CoSi [P213], Si on Co's site by PBEsol + defect scattering theory (remark: not checked against measurements; only the initial slope, as a whole at.% may add far less; may not be converged with the cell's size) -> Δρ_0/c in the dilute limit 2280 μΩ cm per at.%
reaction Ru(tmm)(CO)3* → Ru(CO)3* + tmm* on Ru(0001) precovered with 10.1 H per nm², 1.59 nm² cell, tmm: trimethylenemethane by optB88-vdW//rev-vdW-DF2 (remark: the same calculation in rev-vdW-DF2 missed its lab check on clean surfaces' barriers; an adsorbed state may be short-lived; the search may have missed a lower arrangement of the layer; DFT didn't follow the whole path) -> barrier height from the adsorbed reactant to the transition state 0.53 eV
monoclinic HfO₂ (P21/c) with uncompensated O vacancies on 1.56% of O sites, in its most stable orientation for a coherent match to the (111) plane of the polar polymorph under 0% biaxial strain, Hf₃₂O₆₃ supercell by DFT-PBEsol (remark: not checked against measurements; the monoclinic phase is strongly distorted) -> theoretical band gap (counting any defect levels) 1.74 eV
free pair of neutral selenium and bromine atoms, state: lowest found, energy reference: free atoms by scalar-relativistic PBE0 (remark: not checked against measurements) -> potential energy of interaction with the atoms 0.7 Å apart 597.0 eV, potential energy of interaction with the atoms 0.8 Å apart 353.0 eV, potential energy of interaction with the atoms 0.9 Å apart 221.2 eV, potential energy of interaction with the atoms 1 Å apart 143.9 eV, potential energy of interaction with the atoms 1.1 Å apart 94.80 eV, potential energy of interaction with the atoms 1.2 Å apart 62.17 eV
alpha-Al2O3 [R-3c], Si on Al's site next to a vacancy of Al, charge 0, spin 1, about C1 symmetry, nucleus: Al with 6 O at 1.82 to 1.99 Å, 1.94 Å from the atom with the most spin by DD-PBE0 on HSE06 geometries -> ²⁷Al C_Q 3.50 MHz, spin-up minus spin-down electron count in the atom's Voronoi cell -0.007 electrons
freestanding (1̄11)-oriented monoclinic ZrO₂ (P21/c) thin film with a thickness of 3 cation layers, 44 Å² surface cell, 4 H₂O added to each of the top and bottom faces by r²SCAN+rVV10 (remark: not checked against measurements; some molecules are loosely bound and turn easily; sensitive to the arrangement of H; the k-mesh can miss a band edge) -> ionization energy of the surface with the higher vacuum level 6.61 eV, lower of the two faces' vacuum levels minus the valence band edge energy 5.69 eV, electron affinity (EA) at the higher-vacuum-level face 2.23 eV, electron affinity of the surface with the lower vacuum level 1.31 eV, theoretical band gap (counting any surface states) 4.38 eV
Rh(CO)(N₂)(g) dissociating to Rh(N₂)(g) and CO(g) by PBE0-D3(BJ)//ωB97X-D3(BJ) (remark: not checked against measurements) -> bond dissociation energy at 0 K 2.19 eV
ZrAl [Cmcm], 0.2 at.% excess Al by r²SCAN + transition-state theory with r²SCAN vibrations (remark: this method missed its lab check on diffusion in compounds; a lower path may exist) -> E_a of the net-transport (non-tracer) diffusivity of Zr along a at 300 °C 3.87 eV, base-10 logarithm of the net-transport diffusion coefficient of zirconium along [100], as distinct from its tracer value, in cm²/s at 100 °C -55.0, base-10 logarithm of the net-transport diffusion coefficient of zirconium along [100], as distinct from its tracer value, in cm²/s at 300 °C -36.9, base-10 logarithm of the net-transport diffusion coefficient of zirconium along [100], as distinct from its tracer value, in cm²/s at 400 °C -31.8, pre-exponential factor of the net-transport (not tracer) diffusion coefficient of Zr along a 0.001 cm²/s, activation volume for net-transport (non-tracer) diffusion of Zr along the a axis 0.98 atomic volumes
dimerized Si(100)-(2×1) slab bearing one OH per dimer along one side of the row and one H per dimer along the other, reaction Si-H* + aniline → Si-NHPh* + H2, A = 1.18 nm², P = 10 Pa by transition-state theory on rev-vdW-DF2//r²SCAN+rVV10 (remark: this method missed its lab check on sticking probabilities; with estimated vibrations) -> log10(net TOF / s⁻¹) at 150 °C, without competing reactions -13.1, log10(net TOF / s⁻¹) at 250 °C, without competing reactions -10.8, log10(net TOF / s⁻¹) at 350 °C, without competing reactions -9.1, log10(net TOF / s⁻¹) at 450 °C, without competing reactions -8.0
3C-silicon carbide [F4̄3m, #216], tellurium incorporated on the carbon sublattice, defects of charge +2 at 1 × 10²⁰ cm⁻³, no scattering by free electrons or holes by PBEsol (partly with r²SCAN force constants) + T-matrix and Boltzmann transport (remark: the same calculation in r2SCAN missed its lab check on dopants that give free carriers) -> mean phonon-defect scattering rate at 2 THz (mass perturbation only) 1.8 ns⁻¹, mean phonon-defect scattering rate at 3 THz (mass perturbation only) 17 ns⁻¹, mean phonon-defect scattering rate at 4 THz (mass perturbation only) 170 ns⁻¹, mean phonon-defect scattering rate at 6 THz (mass perturbation only) 190 ns⁻¹, mean phonon-defect scattering rate at 8 THz (mass perturbation only) 73 ns⁻¹, mean phonon-defect scattering rate at 12 THz (mass perturbation only) 88 ns⁻¹
near-interface oxygen vacancy in a-Al₂O₃/a-InGa₃Zn₂O₈, 6.7 Å into the amorphous InGa3Zn2O8 from interface 2, total charge 0, reaction: the O vacancy + H2 → 2 H on its cations by RPBE (remark: one path at one site in one model; not checked against measurements) -> activation energy of the forward reaction 1.16 eV, reverse barrier 0.69 eV, ΔE = E_final − E_initial 0.47 eV
a-HfO₂/a-SiO₂ MIM structure (TiN(001) electrodes, added O dose of 1.7 × 10¹⁴ atoms/cm²), interstitial O (2.0 Å into the amorphous SiO2 from the electrode's outer plane; nearest its centre are O at 0.0 Å, Ti at 1.7 Å and Si at 1.8 Å) in a stack by PBEsol on r²SCAN geometries (remark: atoms' shifts narrowly missed their lab check; one small model of the interface) -> mean initial-state N 1s core-level shift (CLS) in binding energy due to the defect for 2 atoms at 3.1 Å from its centre -0.17 eV, defect-induced O 1s core-level binding-energy shift without final-state effects, for an individual atom 3.1 Å from the defect centre -0.07 eV, defect-induced Si 2p core-level binding-energy shift without final-state effects, for an individual atom 3.2 Å from the defect centre -0.44 eV, defect-induced O 1s core-level binding-energy shift without final-state effects, for an individual atom 3.3 Å from the defect centre -0.01 eV, mean initial-state Ti 2p core-level shift (CLS) in binding energy due to the defect for 2 atoms at 3.5 Å from its centre -0.05 eV, defect-induced O 1s core-level binding-energy shift without final-state effects, for an individual atom 3.6 Å from the defect centre -1.64 eV
MgF2(110), reaction Mg* + 2 F* + Al(CH3)3(g) → Mg vacancy + MgF(CH3)(g) + AlF(CH3)2(g) at a top Mg atom (originally bonded to 5 F), 1.58 nm² cell by ωB97M-V//r²SCAN+rVV10 (remark: r2SCAN+rVV10 missed its lab check on which materials etch) -> overall reaction energy per atom removed 5.80 eV
the reaction cyclo[CCHCH2CHCHCHCH2CH]* + O* → cyclo[CCCH2CHCHCHCH2CH]* + OH* on Rh(111) by rev-vdW-DF2 (remark: this method missed its lab check) -> E_act vs. separately adsorbed reactants 1.32 eV
O-site F dopant in amorphous InGaZnO (In/Ga/Zn = 2/3/1), mean over sites, Fermi level at the conduction band minimum, against ½F₂ and ½O₂ by DD-PBE0 (remark: a learned potential made the glass; not checked against measurements; some of its traps are shallow in r2SCAN, and may ionise in a larger cell) -> defect formation energy E^f[X^q] for q = -1 0.26 eV
yttrium-doped AlN, rocksalt phase, doping level 8.33% of cation sites, no applied stress, one SQS realization with cell contents Al₄₄Y₄N₄₈ by DFT (r2SCAN) (remark: the same calculation in r2SCAN+rVV10 missed its lab check) -> total energy difference with respect to the wurtzite phase 409.0 meV per formula unit